Simulation summary

Hf2Ta3C5 (space group I4/mmm, no. 139), (1 1 0) surface, 9.1 Å thin film by PBE -> surface energy 1.5 J/m2
BaSr4O5 (space group Immm), (010) surface, 10.4 Å film by PBE (remark: doubtful: it includes the strain energy of another functional's geometry) -> surface energy 0.4 J/m2
RuCo4 (space group C2/m, no. 12), (0 0 1) surface, 5.3 Å thin film by PBEsol -> surface energy 3.1 J/m2
PtBiTe (space group P213), (001) surface, 10.1 Å film by MACE-MPA-0 (machine-learned potential) -> surface energy 0.4 J/m2